Calculated properties

* V3Mn2CoC [Fd-3m, cubic]: PBE formation enthalpy -0.23 eV atom⁻¹
* AuBiBr4 [Cmmm, orthorhombic]: PBE+D3(BJ) formation enthalpy -0.59 eV atom⁻¹
* CoIrNi2Si4 [Pm, monoclinic]: MACE-MPA-0 (machine-learned potential) formation enthalpy -0.56 eV atom⁻¹
* CrFeO3 [R3c, rhombohedral]: vdW-DF-cx formation enthalpy -1.82 eV atom⁻¹
* CdZnSeTe [P3m1, trigonal]: PBE formation enthalpy -0.55 eV atom⁻¹
* TaSi2CGe2 [P3m1, trigonal]: PBEsol (remark: doubtful: it includes the strain energy of another functional's geometry) formation enthalpy 0.32 eV atom⁻¹
* Mo2PS2 [R-3m]: vdW-DF-cx (remark: doubtful: it includes the strain energy of another functional's geometry) formation enthalpy -0.62 eV atom⁻¹
* Sc2Ge2Se5 [P-3m1, trigonal]: r²SCAN (remark: doubtful: it includes the strain energy of another functional's geometry) formation enthalpy -1.11 eV atom⁻¹
* CaAl2ZrO6 [R32, rhombohedral]: SevenNet-l3i5 (machine-learned potential) formation enthalpy -3.03 eV atom⁻¹
* NaLaSn2O6 [Amm2, orthorhombic]: PBEsol formation enthalpy -2.19 eV atom⁻¹
* Co2Fe2Ni [I4mm]: LDA (remark: doubtful: it includes the strain energy of another functional's geometry) formation enthalpy 0.10 eV atom⁻¹
* AgScGe2O6 [R-3, rhombohedral]: SevenNet-0 (machine-learned potential) formation enthalpy -1.82 eV atom⁻¹
* In5Sb4As [Imm2]: PBE formation enthalpy -0.14 eV atom⁻¹
* Sn3PbSeS3 [Imma, orthorhombic]: SevenNet-l3i5 (machine-learned potential) formation enthalpy -0.44 eV atom⁻¹
* Hf2SnSiO8 [Imm2, orthorhombic]: PBE formation enthalpy -2.75 eV atom⁻¹
* EuFe4Si2 [P42/mnm]: PBE+U formation enthalpy -0.22 eV atom⁻¹
* Cd6S2SeTe3 [Cm]: PET-MAD-S 1.6 (machine-learned potential) formation enthalpy -0.67 eV atom⁻¹
* Ga4As3Bi [P-4m2, tetragonal]: revPBE (remark: doubtful: it includes the strain energy of another functional's geometry) formation enthalpy -0.24 eV atom⁻¹
* InGa3PSb3 [R3m]: PBE formation enthalpy -0.15 eV atom⁻¹
* NbMoCSi [R3m, rhombohedral]: r²SCAN formation enthalpy -0.24 eV atom⁻¹
* RuCoIrSi6 [Imm2, orthorhombic]: PET-OMat-S (machine-learned potential) formation enthalpy -0.43 eV atom⁻¹
* GdReB4 [Pbam, orthorhombic]: PBE+U formation enthalpy -0.54 eV atom⁻¹
* Pb2HfZrO6 [Pmm2, orthorhombic]: PBE formation enthalpy -2.54 eV atom⁻¹
* Pb3Hg3S3TeSe2 [P31m, trigonal]: PBEsol formation enthalpy -0.18 eV atom⁻¹